Computed values

Si(110) surface with H termination, reaction Si2H6(g) + H* → Si2H5* + H2(g) (exchange with a surface group; the molecule's Si atom gives one of its own H atoms to the leaving group, and takes the surface's) at a surface Si atom, 1.25 nm² cell; ωB97M-V//r²SCAN+rVV10 with a CCSD(T) cluster correction (remark: not checked against measurements); activation barrier (from the adsorbed state): 2.28 eV; transition-state energy (relative to the separated reactants): 2.00 eV; reverse barrier (from the adsorbed products): 2.31 eV; overall barrier (largest rise from any state to a later one, desorption included): 2.28 eV
bare W(110), reaction MoCl5 → MoCl4* + Cl* at a full inhibitor layer of butylphosphonic acid (bound by BuPO3H2 → PC4H10O3* + ½ H2; 5.4 per nm²), 1.48 nm² cell; optB88-vdW//r²SCAN+rVV10 (remark: not checked against measurements; an unconfirmed saddle; the adsorbed precursor is ionized, so this holds only at about one per cell); activation barrier (from the adsorbed state): 1.14 eV
amorphous HfO2 with 6.7 OH per 100 Å² of surface, reaction [C2H5O]* + Hf(OtBu)4 → OtBu* + [C2H5O]Hf(OtBu)3 (Hf(OtBu)4 = tetrakis(tert-butoxo)hafnium) at a full inhibitor layer of ethanol (bound by EtOH + OH* → C2H5O* + H2O; 5.9 per nm²), 1.19 nm² cell; ωB97M-V//r²SCAN+rVV10 (remark: not checked against measurements; crowded by its periodic images; from a constrained structure, not a true saddle; one patch of a glass that a learned potential made; the constraint may raise the top); activation barrier (from the adsorbed state): 2.76 eV
strained Si0.5Ge0.5(001)-(2×1):H, lattice-matched in plane to Si (strain −2.0%), reaction PH3(g) + H* → PH2* + H2(g) (exchange with a surface group; the two bonds swap partners) at a surface Si atom, 2.36 nm² cell; r²SCAN+rVV10 (remark: not checked against measurements; one random arrangement of the alloy); activation barrier (from the adsorbed state): 2.11 eV; transition-state energy (relative to the separated reactants): 1.89 eV; reverse barrier (from the adsorbed products): 2.20 eV; overall barrier (largest rise from any state to a later one, desorption included): 2.11 eV
H-covered Ge(001)-2×1, reaction SiH2Cl2(g) + H* → SiHCl2* + H2(g) (exchange with a surface group; the two bonds swap partners) at a surface Ge atom, 2.56 nm² cell; ωB97M-V//r²SCAN+rVV10 with a CCSD(T) cluster correction (remark: not checked against measurements; a lower path may exist); activation barrier (from the adsorbed state): 2.51 eV; transition-state energy (relative to the separated reactants): 2.18 eV; reverse barrier (from the adsorbed products): 2.73 eV; overall barrier (largest rise from any state to a later one, desorption included): 2.51 eV
a-Si3N4 slab terminated by NH2 (4.3 nm⁻²) and NH (4.3 nm⁻²), reaction N-H* + MoO2(acac)2 → N-MoO2(acac)* + Hacac (MoO2(acac)2 = bis(acetylacetonato)dioxomolybdenum) at a full inhibitor layer of acetic acid (bound by AcOH + NH2* → C2H3O2* + NH3; 4.3 per nm²), less one molecule per cell,, 1.16 nm² cell; r²SCAN+rVV10 (remark: not checked against measurements; crowded by its periodic images; its edge-sharing tetrahedra may be unusually reactive; one patch of a glass that a learned potential made; the slab has a lower form); activation barrier (from the adsorbed state): 1.42 eV
AlN(10-10), with one NH2 on each top Al and one H on each top N, reaction N-AlEt2* + H → N-AlEt(CH2CH2)* + H2 (hydrogen abstraction by a radical; following N-H* + AlEt3 → N-AlEt2* + C2H6; the grafted Al is bonded to one N and one NH2 of the surface), 0.93 nm² cell; RPBE//r²SCAN+rVV10 (remark: not checked against measurements); activation barrier (from the adsorbed state): 0.00 eV; transition-state energy (relative to the separated reactants): 0.07 eV; reverse barrier (from the adsorbed products): 0.55 eV; overall barrier (largest rise from any state to a later one, desorption included): 0.07 eV
fluorine-covered α-cristobalite SiO2(101) at 4.9 F atoms/nm², etch step (*O)3SiF + Cl(g) → (*O)2SiClF + *O• (Cl• breaking the Si-O back bond, from the Si side), 1.63 nm² cell; HSE06-D3(BJ)//r²SCAN+rVV10 (remark: this method missed its lab check on barriers; a lower path may exist; semilocal DFT tends to lower or remove radicals' barriers); activation barrier (from the adsorbed state): 1.57 eV; reverse barrier: 0.38 eV; overall barrier (largest rise from any state to a later one): 1.57 eV
hydroxylated anatase TiO2(001), with 4.7 terminal OH per nm², reaction O-Ti(NMe2)3* + H2O → O-Ti(NMe2)2(OH)* + HNMe2 (co-reactant's ligand exchange; following O-H* + Ti(NMe2)4 → O-Ti(NMe2)3* + HNMe2; the grafted Ti is bonded to one O of the surface), 1.28 nm² cell; HSE06-D3(BJ)//r²SCAN+rVV10 (remark: r2SCAN+rVV10 missed its lab check on barriers; a barrierless path may exist; a higher saddle may lie on the way; a lower path may exist); activation barrier (from the adsorbed state): 0.91 eV; transition-state energy (relative to the separated reactants): 0.23 eV; reverse barrier (from the adsorbed products): 0.91 eV
bare a-InGaZnO4, reaction HfCl3* → HfCl2* + Cl* (further dissociation; following HfCl4 → HfCl3* + Cl*; the grafted Hf is bonded to three O of the surface), 1.16 nm² cell; r²SCAN+rVV10 (remark: not checked against measurements; one patch of a glass that a learned potential made; other bonds change too); activation barrier: 0.29 eV; reverse barrier: 0.01 eV
otherwise H-covered Si(001)-2×1, with one C atom in the nearest like top site that isn't bonded to the site, reaction Ge2H6(g) → GeH3* + GeH3* (dissociative adsorption) at the two atoms of one dimer (bare Si and bare Si), 2.36 nm² cell; HSE06-D3(BJ)//r²SCAN+rVV10 (remark: r2SCAN+rVV10 missed its lab check on barriers; a lower path may exist); activation barrier (from the adsorbed state): 0.57 eV; transition-state energy (relative to the separated reactants): -0.06 eV; overall barrier (largest rise from any state to a later one): 0.57 eV
hydroxylated α-Al2O3(0001), with 15.3 bridging OH per nm², reaction O-H* + SiMe3(OEt) → O-SiMe3* + EtOH (first ligand exchange), 1.37 nm² cell; ωB97M-V//r²SCAN+rVV10 (remark: r2SCAN+rVV10 missed its lab check on barriers); activation barrier (from the adsorbed state): 1.73 eV; transition-state energy (relative to the separated reactants): 0.84 eV; reverse barrier (from an intermediate): 0.16 eV; overall barrier (largest rise from any state to a later one, desorption included): 2.37 eV
bare Cu(111), reaction AcOH → C2H3O2* + H* (by C-H scission; AcOH = acetic acid), 0.88 nm² cell; RPBE//r²SCAN+rVV10 (remark: r2SCAN+rVV10 missed its lab check on barriers); activation barrier (from the adsorbed state): 1.73 eV; transition-state energy (relative to the separated reactants): 1.86 eV
GaAs(110), with one OH on each top Ga and one H on each top As, etch step *Ga + *OH + HF(g) + H2O(g) → *Ga-F + H2O(g) + H2O(g) (HF turning OH into H2O, with H2O as the proton's relay), 1.35 nm² cell; r²SCAN+rVV10 (remark: not checked against measurements; the surface is metastable, as it has a lower form); activation barrier (from the adsorbed state): 0.13 eV; transition-state energy (relative to the separated reactants): -1.29 eV; reverse barrier (from the adsorbed products): 0.37 eV
clean Mo(110), reaction Mo(CO)6 → Mo(CO)6* (between the inhibitors) at a full inhibitor layer of (dimethylamino)trimethylsilane (bound by SiMe3(NMe2) → SiC5H14N* + ½ H2; 2.0 per nm²), 1.54 nm² cell; optB88-vdW//r²SCAN+rVV10 (remark: not checked against measurements; its electronic state is in doubt; the inhibitors move aside, over an unknown barrier; the top may be a constrained point on the way into the layer); activation barrier (from the adsorbed state): 0.84 eV